Simulation summary

With MACE-MPA-0 (machine-learned potential), we obtain for a (10-10)-oriented surface of Al5GaN6 (space group P31m, no. 157) (14.1 Å film) a γ_surf of 2.09 J/m².
Calculations on a neutral missing germanium atom (v_Ge) (next to 1 Ge and 3 Sn) in SnGeSi (space group P3m1, no. 156) (36-atom cell, from the pure elements) with PBE+D3(BJ) (remark: doubtful: it includes the strain energy of another functional's geometry) yield a defect formation enthalpy ΔH_f of 1.09 eV.
With LDA, we obtain for Si2GeO6 (space group C2, no. 5) a volume per atom of 11.8 A^3/atom.
With r²SCAN, we obtain for Si7C (space group P-43m) a density of states within about 0.4 eV of the Fermi energy of 0.050 states/eV per atom.
With PBE, we obtain for neutral arsenic on the titanium site (As_Ti) in Cu4TiP2As2 (space group P4/mmm, no. 123) (36-atom cell) an average nearest-neighbor outward relaxation at the defect site of 0.058 angstrom and a largest host-atom relaxation distance of 0.094 angstrom.
With LDA, we obtain for BaSrTi2O6 (space group Fm-3m) (remark: doubtful: it includes the strain energy of another functional's geometry) an excess enthalpy over a mechanical mixture of I4/mcm SrTiO3 and I4/mcm BaTiO3 of 8.387 meV per atom.
With PBE0@PBE, we obtain for a (11-20)-oriented surface of WZ AlAs (8.0 Å film) an ionization energy of 6.28 eV. Measurements on AlAs (F-43m) find an ionisation energy of 6 eV.
With PBE, we obtain for GeSi2N4 (space group P21/m) a cell parameter a of 7.788 angstrom, a length of lattice vector b of 2.983 angstrom, a lattice constant c of 7.819 angstrom, a density of 3.888 g/cm3, an average nearest-neighbor distance of 1.757 angstrom and an angle β between the conventional lattice vectors a and c of 119.7 degrees.
With r²SCAN, we obtain for a (100)-oriented surface of Ag3Al (space group Pmmn, no. 59) (9.2 Å film) a calculated electronic band gap of 0.00 eV.
Calculations on a (11-20)-oriented film of CdZn3S4 (about 8 Å thick (on the ordered crystal's own axes)) with revPBE yield an ionization energy of 6.10 eV.
Calculations on HfO2 (space group Pca2_1, no. 29) with PBE yield a formation energy per atom of -3.52 eV atom⁻¹. In experiments on HfO2 (monoclinic, P21/c), the formation enthalpy is -1144.7 kJ/mol (298 K).
With PBEsol, we obtain for a (110)-oriented surface of Ti2NbN3 (space group I4/mmm, no. 139) (6.4 Å film) a γ_surf of 1.47 J/m².
With PBEsol, we obtain for substitutional titanium on the tantalum site (Ti_Ta) in K2TaNbO6 (space group Pm, no. 6) (1 in 4) a cell parameter a of 4.007 angstrom, a length of lattice vector b of 3.970 angstrom, a lattice constant c of 7.968 angstrom, an average distance from the dopant site to its 6 nearest neighbors of 1.993 angstrom and a relative change in volume per atom of -0.453 %.
Calculations on a (11-20)-oriented surface of PtCuGaAs (space group P3m1, no. 156) (5.7 Å film) with PBEsol yield an E_vac − E_F of 4.76 eV.
Calculations on NiCu4 (space group C2/m, no. 12) with MACE-MPA-0 (machine-learned potential) yield a B_0 of 141 GPa.
With HSE06@PBE, we obtain for an atomically thin sheet of Sn4Se5S3 (space group Cm, no. 8) (1 layer) (remark: doubtful) an ionization energy of 6.61 eV.
With rev-vdW-DF2, we obtain for a (010)-oriented film of YScInN3 (about 7 Å thick (on the ordered crystal's own axes), with Al for the outermost Y) a calculated E_g^dir of 0.877 eV.
Calculations on perovskite CaTiO3 (space group Pnma, no. 62) with PBEsol yield a calculated electronic band gap of 2.40 eV. Experiment gives CaTiO3 (Pnma) a band gap of 3.6 eV (approximate).
Calculations on TiVO4 (space group Cm, no. 8) with r²SCAN yield a cell parameter a of 12.08 angstrom, a length of lattice vector b of 3.743 angstrom, a lattice constant c of 6.463 angstrom, a density of 3.858 g/cm3, an average nearest-neighbor distance of 1.820 angstrom and an angle β between the conventional lattice vectors a and c of 106.4 degrees.
Calculations on a (100)-oriented surface of CaHfO2Te (space group I4mm, no. 107) (3.8 Å film) with HSEsol yield a CBM depth below vacuum of 2.45 eV.
With PBE0@PBE, we obtain for an atomically thin sheet of BiSbBr6 (space group R3, no. 146) (3 layers) a CBM depth below vacuum of 3.70 eV.
Calculations on AgIn (space group P3m1) with PBE yield a density of states within about 0.2 eV of the Fermi energy of 0.340 states/eV per atom and an average Fermi velocity of 10.21 10⁵ m/s.
Calculations on a sheet of monoclinic InSe (space group C2/m) (2 layers) with HSE06 yield a calculated E_g^dir of 2.432 eV. As measured, bulk InSe (layered) has a smallest direct gap of 1.42 eV (optical).
Calculations on a (110) film of Al (about 7 Å thick) with PBEsol yield a density of states within about 0.2 eV of the Fermi energy of 0.400 states/eV per atom.